According to DFT (r2SCAN), TlCoRhO₄ [Pnma] has a maximum magnetic moment on an individual atom of 1.58 μ_B, a saturation magnetization of 0.00 T, an abs(P(E_F)) of 0.00 % and an energy gain of the FM state over the most stable alternative spin configuration of -55 meV per magnetic atom.

At the DFT (r2SCAN) level, Ni-diopside (CaNiSi₂O₆) shows a maximum magnetic moment on an individual atom of 1.69 μ_B, a saturation magnetization of 0.00 T and an energy gain of the FM state over the most stable alternative spin configuration of -3 meV per magnetic atom.

At the DFT (r2SCAN) level, CaMn6Sn6 [P6/mmm] shows a maximum magnetic moment on an individual atom of 3.77 μ_B, a saturation magnetization of 0.00 T, an abs(P(E_F)) of 0.00 % and an energy gain of the FM state over the most stable alternative spin configuration of -21 meV per magnetic atom.

At the r²SCAN0 level, LiSr₁₅(O₂)₁₆ [P1] (remark: the magnetic order is undecided) shows a maximum magnetic moment on an individual atom of 0.34 μ_B and a saturation magnetization of 0.02 T.

At the r²SCAN+rVV10 level, Ca₂MnIn₂As₂Te₂ [P6₃/mmc] shows a maximum magnetic moment on an individual atom of 4.47 μ_B, a saturation magnetization of 0.00 T and an energy gain of the FM state over the most stable alternative spin configuration of -6 meV per magnetic atom.

At the DFT (r2SCAN) level, TbNiB [P4/nmm] (remark: 4f moments left out; the magnetic order is undecided) shows a maximum magnetic moment on an individual atom of 0.24 μ_B, a saturation magnetization of 0.06 T, an abs(P(E_F)) of 13 % and an energy gain of the FM state over the most stable alternative spin configuration of -1 meV per magnetic atom.

According to DFT (r2SCAN), Ba₇Co₂Ta₃Nb₂O₂₁ [R3̄m] has a maximum magnetic moment on an individual atom of 2.58 μ_B, a saturation magnetization of 0.02 T, an abs(P(E_F)) of 88 % and an energy gain of the FM state over the most stable alternative spin configuration of -5 meV per magnetic atom.

According to DFT (r2SCAN), Ba₄Ir₆O₁₉ [I23] has a maximum magnetic moment on an individual atom of 0.43 μ_B, a saturation magnetization of 0.00 T, an abs(P(E_F)) of 0.00 % and an energy gain of the FM state over the most stable alternative spin configuration of -8 meV per magnetic atom.

At the r²SCAN+U level, Y₃Al₃Mo₂O₁₂ [Ia3̄d] (remark: the magnetic order is undecided) shows a maximum magnetic moment on an individual atom of 1.77 μ_B, a saturation magnetization of 0.00 T and an energy gain of the FM state over the most stable alternative spin configuration of -2 meV per magnetic atom.

According to DFT (r2SCAN), LiGaVO₄ [Imma] has a maximum magnetic moment on an individual atom of 0.80 μ_B, a saturation magnetization of 0.00 T and an energy gain of the FM state over the most stable alternative spin configuration of -13 meV per magnetic atom.

At the hybrid DFT (HSE06) level, Ac₂FeAlO₆ [R3̄] shows a maximum magnetic moment on an individual atom of 4.02 μ_B, a saturation magnetization of 0.00 T and an energy gain of the FM state over the most stable alternative spin configuration of -12 meV per magnetic atom.

According to DFT (PBEsol), Pu₄Tc₇Ge₆ [Im3̄m] has a maximum magnetic moment on an individual atom of 4.03 μ_B, a saturation magnetization of 0.53 T, an abs(P(E_F)) of 27 % and an energy gain of the FM state over the most stable alternative spin configuration of 129 meV per magnetic atom.

At the DFT (r2SCAN) level, Ca2LaV2O7 [Cmc21] shows a maximum magnetic moment on an individual atom of 1.08 μ_B, a saturation magnetization of 0.00 T, an abs(P(E_F)) of 0.00 % and an energy gain of the FM state over the most stable alternative spin configuration of -11 meV per magnetic atom.

According to r²SCAN+U, La₃Ga₂CrO₉ [C2] has a maximum magnetic moment on an individual atom of 2.38 μ_B, a saturation magnetization of 0.00 T and an energy gain of the FM state over the most stable alternative spin configuration of -22 meV per magnetic atom.

According to DFT (r2SCAN), MnAl₂B [Cmcm] has a maximum magnetic moment on an individual atom of 1.08 μ_B, a saturation magnetization of 0.00 T, an abs(P(E_F)) of 0.00 % and an energy gain of the FM state over the most stable alternative spin configuration of -49 meV per magnetic atom.

At the DFT (r2SCAN) level, BaAg(SO4)2 [C2/m] shows a maximum magnetic moment on an individual atom of 0.48 μ_B, a saturation magnetization of 0.00 T and an energy gain of the FM state over the most stable alternative spin configuration of -31 meV per magnetic atom.

At the DFT (r2SCAN) level, BaZr4NbRu2Bi [P4/nmm] shows a maximum magnetic moment on an individual atom of 0.20 μ_B, a saturation magnetization of 0.00 T, an abs(P(E_F)) of 0.00 % and an energy gain of the FM state over the most stable alternative spin configuration of -17 meV per magnetic atom.

At the r²SCAN+U level, Al₃VO₆ [P1̄] shows a maximum magnetic moment on an individual atom of 1.48 μ_B, a saturation magnetization of 0.00 T and an energy gain of the FM state over the most stable alternative spin configuration of -18.8 meV per magnetic atom.

According to r²SCAN+U, BeMnHfO4 [Pnma] has a maximum magnetic moment on an individual atom of 4.20 μ_B, a saturation magnetization of 0.00 T and an energy gain of the FM state over the most stable alternative spin configuration of -13 meV per magnetic atom.

According to r²SCAN+U, HfV₁₅O₄₀ [I4] (remark: the magnetic order is undecided) has a maximum magnetic moment on an individual atom of 0.76 μ_B, a saturation magnetization of 0.02 T and an energy gain of the FM state over the most stable alternative spin configuration of 0.0 meV per magnetic atom.

According to DFT (r2SCAN), MnFe₃AuN₄ [R3m] has a maximum magnetic moment on an individual atom of 3.08 μ_B, a saturation magnetization of 0.00 T and an abs(P(E_F)) of 0.00 %.

According to r²SCAN+U, Ba₇Cu₄PdIr₄O₂₄ [Cmm2] has a maximum magnetic moment on an individual atom of 1.04 μ_B, a saturation magnetization of 0.00 T and an energy gain of the FM state over the most stable alternative spin configuration of -22 meV per magnetic atom.

According to DFT (r2SCAN), L12 NiAu₃ [Pm3̄m] has a maximum magnetic moment on an individual atom of 0.46 μ_B, a saturation magnetization of 0.00 T, an abs(P(E_F)) of 0.00 % and an energy gain of the FM state over the most stable alternative spin configuration of -7 meV per magnetic atom.

At the DFT (r2SCAN) level, In₁₇PaMo₂TcO₃₆ [P1] (remark: the magnetic order is undecided) shows a maximum magnetic moment on an individual atom of 1.74 μ_B, a saturation magnetization of 0.05 T and an energy gain of the FM state over the most stable alternative spin configuration of 0.0 meV per magnetic atom.